{"formula": "AgAl", "sg": "P4/mmm", "case": "(100) surface, 7.1 Å film", "xc": "r²SCAN", "average distance from each atom to its closest neighbor [Å]": 2.730, "slab thickness d between the centres of the outermost atoms [Å]": 5.531, "minimum interatomic distance [Å]": 2.640}
{"formula": "CaLaTi2O6", "sg": "R32, No. 155", "case": "Ca_La^{0} center, 40 atoms per supercell", "xc": "PBEsol+DMFT", "maximum PM-phase persistent d-shell moment [μB]": 0.197, "maximum instantaneous local moment of a d shell [μB]": 1.248}
{"formula": "Cd2Hg3S2Te3", "sg": "R3m, No. 160", "xc": "Stillinger-Weber (force field)", "lowest ω_opt(Γ) (< 0 if imaginary) [cm-1]": 26.55}
{"formula": "Ba6Au3AsP2", "sg": "Immm", "xc": "GGA-PBEsol", "K0 [GPa]": 43}
{"formula": "Sr6AgIn", "sg": "C2/m, No. 12", "case": "In_Sr^{0} center (13-fold site), 32 atoms per supercell", "xc": "optB88-vdW", "D(E) averaged from about 0.4 eV below to about 0.4 eV above EF [states/eV per atom]": 0.902}
{"formula": "WPt12", "sg": "Im-3, No. 204", "case": "Vac_Pt^{0} center, tungsten-rich, 26 atoms/cell", "xc": "GGA-PBEsol", "formation enthalpy [eV]": 1.31}
{"formula": "MgSnCoF6(11-20) surface", "sg": "P312, No. 149", "case": "film thickness 8.0 Å", "xc": "HISS", "conduction band minimum below the vacuum level [eV]": 2.05}
{"formula": "CaLa2Pt2", "sg": "P4/mbm, No. 127", "xc": "HSE", "D(E) averaged from about 0.2 eV below to about 0.2 eV above EF [states/eV per atom]": 0.692}
{"formula": "NbMoPt4(110) surface", "sg": "Pmmm, No. 47", "case": "film thickness 6.8 Å", "xc": "WC", "D(E) averaged from about 0.2 eV below to about 0.2 eV above EF [states/eV per atom]": 0.772}
{"formula": "SrCuInS3", "sg": "Cmcm", "case": "Br substituting for S (5-fold site), 1 in 18", "xc": "r²SCAN", "cell length a [Å]": 3.919, "length of lattice vector b [Å]": 12.82, "lattice parameter c [Å]": 10.18, "average distance from the impurity site to its closest neighbour [Å]": 3.027, "per-atom volume change ΔV/V0 [%]": 2.208}
{"formula": "Ga5N2As2Sb", "sg": "R3m, No. 160", "case": "Sn_As center (site 1 of 2), substitution level 1/8", "xc": "r²SCAN", "computed ε(lowest unoccupied) − ε(highest occupied) [eV]": 0.000}
{"formula": "MnCoPtAl(110) surface", "sg": "F-43m, No. 216", "case": "film thickness 6.3 Å", "xc": "r²SCAN", "average distance from each atom to its closest neighbor [Å]": 2.534, "slab thickness d between the centres of the outermost atoms [Å]": 4.458, "minimum interatomic distance [Å]": 2.464}
{"formula": "Cs4CuAgAs2", "sg": "C2/m, No. 12", "xc": "vdW-DF2", "effective mass of electrons [m₀]": 0.24}
{"formula": "BaCuAs", "sg": "I4_1md, No. 109", "xc": "HSE", "formation enthalpy [eV/atom]": -0.88}
{"formula": "Fe4Co7Pt3", "sg": "P4mm, No. 99", "xc": "r²SCAN", "cell length a [Å]": 2.806, "lattice parameter c [Å]": 21.71}
{"formula": "Ba2TlPCl2(11-20) surface", "sg": "P-6m2, No. 187", "case": "film thickness 8.9 Å", "xc": "PBE0@PBE", "conduction band minimum below the vacuum level [eV]": 1.70}
{"formula": "Nb6WRh", "sg": "I4/mmm, No. 139", "case": "Vac_W^{0} center, 32-site supercell, all Δμ = 0 relative to the elemental phases", "xc": "GGA-PBEsol", "formation enthalpy [eV]": 2.36}
{"formula": "CrB-type ScGa", "xc": "r2SCAN+SOC", "D(E) averaged from about 0.2 eV below to about 0.2 eV above EF [states/eV per atom]": 0.770, "average band velocity magnitude at EF [10⁵ m/s]": 3.224}
{"formula": "Zr3PdPtNiAl3", "sg": "P-6", "xc": "MS0", "remark": "doubtful: the cell and its end members may not have kept one structure", "enthalpy of mixing ΔH_mix from the P-62m end members Zr3Pt2NiAl3 and Zr3Pd2NiAl3 [meV per atom]": -1.450}
{"formula": "LaRu2Si2N", "sg": "I4/mmm", "case": "(100) surface, 10.2 Å film", "xc": "GGA-PBEsol", "D(E) averaged from about 0.2 eV below to about 0.2 eV above EF [states/eV per atom]": 0.443}
{"formula": "InSb", "sg": "P42/mnm", "case": "(101) surface, 12.0 Å film", "xc": "r²SCAN", "surface energy per unit area [J/m2]": 0.40}
{"formula": "TiP2O6F2", "sg": "P-3m1, No. 164", "xc": "mTASK", "remark": "doubtful", "direction-averaged hole mass mh (harmonic mean) [m₀]": 1.968}
{"formula": "CdHg2Zn2Se5(100) surface", "sg": "Imm2, No. 44", "case": "film thickness 4.2 Å", "xc": "HISS", "computed minimum vertical band gap [eV]": 2.522}
{"formula": "Hf5TaC2", "sg": "P3m1, No. 156", "case": "N_C center (next to 3 Hf and 3 Ta), doped with 25% nitrogen", "xc": "r²SCAN", "cell length a [Å]": 3.201, "lattice parameter c [Å]": 15.54, "average nearest-neighbor distance at the 6-coordinate dopant site [Å]": 2.235, "per-atom volume change ΔV/V0 [%]": -0.486}